DFT results

DFT-r2SCAN run on B₆MgV₂ [P6/mmm] finished: magnetization M = 0.0 μB/atom